Calculated properties

Compound; Space group; Theory; Remark; Mixing enthalpy with respect to P21/c SnGeS2 and P21/c SnGeSe2 [meV atom⁻¹]
triclinic ordered Sn0.5Ge0.5Se0.125S0.875; No. 1; optB88-vdW; doubtful: it includes the strain energy of another functional's geometry; 2.142